First-principles data

yttrium platinum borocarbide (YPt2B2C) (space group I4/mmm); isotropic Eliashberg theory in r2SCAN; isotropic Eliashberg Tc 19.5 K; vs expt.: superconducting temperature 10 K (LuNi2B2C type)
CuNi3O7 (space group P-1), gap: own, wavelength: 365, period: 100, width: 30, height: 150; Meep, on r2SCAN; wire-grid polarizer extinction ratio at 365 nm 27.0 dB; 365 nm transmittance as a wire-grid polarizer 66 %
MnAl2CrN4 (110) (space group I-4); r2SCAN (remark: may be polar); surface energy 1.98 J/m²
CuHgZnAlSe4 (space group I-4); HSE06; calculated band gap Eg 1.41 eV
MoNOF7 (space group P-1); r2SCAN+rVV10; shear elastic modulus 11 GPa; Young's modulus E 28 GPa
LiCuRu4O8 (space group F-43m); r2SCAN; largest site-resolved magnetic moment 0.95 μ_B; magnetization 0.47 T; absolute DOS spin polarization at EF 91 %; energetic preference for ferromagnetism over the lowest-lying alternative ordering 10 meV per magnetic atom
CuIn3Se5 (space group P1); derived from AMSET without the carriers' screening of phonons (r2SCAN's bands fitted to HSE06's, with spin-orbit coupling), and from the phonons' Boltzmann equation (r2SCAN+rVV10); ZT_max (n-type, T = 600 K, κph scaled from 300 K) 0.19
lithium beryllium silicate (Li2BeSiO4) (space group I-4); r2SCAN; bulk modulus B0 118 GPa
gold monosulfide (AuS) (space group P21/c); r2SCAN+rVV10; shear elastic modulus 16 GPa; Young's modulus E 42 GPa
LiVCl6 (space group R-3); r2SCAN+rVV10; bulk modulus B0 25 GPa
sodium tetrafluoroberyllate (Na2BeF4) (space group Ama2); r2SCAN; shear elastic modulus 23 GPa; Young's modulus E 59 GPa
half-Heusler MgCuSb (space group F-43m); r2SCAN; E_f -0.34 eV/atom